DFT results

Crystal & Space group & Theory & Compression modulus [GPa] \\
\hline
Chinese blue (BaCuSi$_4$O$_{10}$) & - & DFT-r2SCAN & 93 \\
YCo2AsN & Cmcm & DFT-r2SCAN & 159 \\
Pd$_2$Pt$_3$In & Fddd, No. 70 & DFT-r2SCAN & 209 \\
SrCaRh2In4 & Amm2 & DFT-r2SCAN & 63 \\
Ba4CaMg & P4/mmm & DFT-r2SCAN & 11 \\
Mg4Pt2InSi & P-6m2 & DFT-r2SCAN & 98 \\
Zr$_3$CN$_2$ & P$\bar{3}$m1, No. 164 & DFT-r2SCAN & 250 \\
ZrPtGa5 & P4/mmm & DFT-r2SCAN & 114 \\
CrTi3S6 & P-31c & DFT-r2SCAN & 65 \\
YbPdAl$_2$ & Cmcm, No. 63 & DFT-r2SCAN & 77 \\
Hf$_4$FeCo & I422, No. 97 & DFT-r2SCAN & 129 \\
InSbO$_4$ & I4$_1$md, No. 109 & DFT-r2SCAN & 187 \\
Mg$_4$Au$_2$Zn & R$\bar{3}$m, No. 166 & DFT-r2SCAN & 69 \\
Zr$_3$NiPdAuZn$_3$ & P$\bar{6}$, No. 174 & DFT-r2SCAN & 140 \\
TiCoAl5 & P4/mmm & DFT-r2SCAN & 124 \\
CaPdIn & P$\bar{6}$2m, No. 189 & DFT-r2SCAN & 69 \\